First-principles data

## rhombohedral Al8 Pt6 Si1 [#148]
DFT-HSE06 results
calculated VBM–CBM gap: 0.00 eV

## orthorhombic As1 La5 P4 [#71]
DFT-HSE06 results
remark: doubtful: the gap is so narrow that the bands may be crossed or inverted
calculated VBM–CBM gap: 0.11 eV